The (100) surface of BiCuSeO (P4/nmm) (5.9 Å film) was studied in DFT-PBE, where its surface energy equals 0.46 J m⁻².
Mg(0001) (R-3m) (film thickness 5.2 Å) was studied in DFT-PBE (remark: doubtful: it includes the strain energy of another functional's geometry), where its surface energy equals 0.59 J m⁻². In the lab, Mg (P63/mmc) shows a mean surface energy of 0.79 J/m².
Within PET-OMat-S (machine-learned potential), dhcp Co(0001) (film thickness 6.1 Å) is found to have a surface energy of 2.11 J m⁻². Measurements on Co (phase not stated) find a mean surface energy of 2.282 J/m² (high temperature, printed temperature unit doubtful).
InGaAlP3(11-20) (P3m1) (film thickness 4.0 Å) was studied in DFT-r2SCAN (remark: doubtful: it includes the strain energy of another functional's geometry), where its surface energy equals 0.67 J m⁻².
Within PET-MAD-S 1.6 (machine-learned potential), the (11-20) surface of WP (P-6m2) (6.4 Å film) is found to have a surface energy of 2.39 J m⁻².
Ca3Sr(111) (Pm-3m) (film thickness 6.4 Å) was studied in DFT-r2SCAN, where its surface energy equals 0.45 J m⁻².
Within PET-MAD-S 1.6 (machine-learned potential), pyrite-type PdAs2(001) (film thickness 12.2 Å) is found to have a surface energy of 0.91 J m⁻².
Within DFT-PBE, the (100) surface of IrO2 (P42/mnm) (11.4 Å film) is found to have a surface energy of 1.90 J m⁻².
Within DFT-PBEsol, the (001) surface of Sc3Al2N5 (Immm) (15.2 Å film) is found to have a surface energy of 2.77 J m⁻².
In2GaAsSb2(010) (Imm2) (film thickness 20.2 Å) was studied in PET-OMAD-S+D3(BJ) (machine-learned potential), where its surface energy equals 0.68 J m⁻².
Within PET-OMat-S (machine-learned potential), GaAlN2(100) (Pmn21) (film thickness 6.3 Å) is found to have a surface energy of 1.94 J m⁻².
InGaAlSb3(100) (Imm2) (film thickness 8.9 Å) was studied in DFT-PBE (remark: doubtful: it includes the strain energy of another functional's geometry), where its surface energy equals 0.41 J m⁻².
The (100) surface of SrCu2O3 (Cmmm) (6.0 Å film) was studied in DFT-PBE, where its surface energy equals 0.79 J m⁻².
Within DFT-PBE, the (010) surface of ZrTa4C5 (Immm) (9.0 Å film) is found to have a surface energy of 1.52 J m⁻².
Within PET-OMat-S (machine-learned potential), Ir2P(111) (Fm-3m) (film thickness 6.5 Å) is found to have a surface energy of 1.89 J m⁻².
Ag3Sn(100) (Pmmn) (film thickness 7.1 Å) was studied in DFT (LDA), where its surface energy equals 0.89 J m⁻².
Within PW91, PtZnGa2Al2(010) (R3m) (film thickness 8.4 Å) (remark: doubtful: it includes the strain energy of another functional's geometry) is found to have a surface energy of 0.93 J m⁻².
CdCu2(110) (I4/mmm) (film thickness 6.5 Å) was studied in DFT-PBE, where its surface energy equals 0.95 J m⁻².
The (100) surface of GaAl2P3 (Imm2) (7.7 Å film) was studied in PET-OMAD-S+D3(BJ) (machine-learned potential), where its surface energy equals 1.26 J m⁻².
CaMgO4(001) (P21/c) (film thickness 5.2 Å) was studied in DFT (LDA) (remark: doubtful: it includes the strain energy of another functional's geometry), where its surface energy equals 0.87 J m⁻².
The (11-20) surface of Zn2SSe (R3m) (5.8 Å film) was studied in DFT-PBE (remark: doubtful: it includes the strain energy of another functional's geometry), where its surface energy equals 0.36 J m⁻².
MgCdZn2O4(010) (Amm2) (film thickness 7.8 Å) was studied in DFT-PBEsol, where its surface energy equals 2.44 J m⁻².
The (010) surface of PtPdSi (C2/m) (5.9 Å film) was studied in MACE-MPA-0 (machine-learned potential) (remark: doubtful), where its surface energy equals 1.32 J m⁻².
monoclinic Ga2O3(100) (film thickness 17.7 Å) was studied in MACE-MPA-0 (machine-learned potential), where its surface energy equals 0.44 J m⁻².